First-principles data

trigonal Ge3 Si1 Sn2 (P3m1) by rev-vdW-DF2 -> density of states within about 0.4 eV of the Fermi energy 0.088 states/eV per atom
SnBiSbSe4 (R3m), neutral Bi vacancy, 28-atom cell, from the pure elements by DFT (LDA) -> E_form 1.97 eV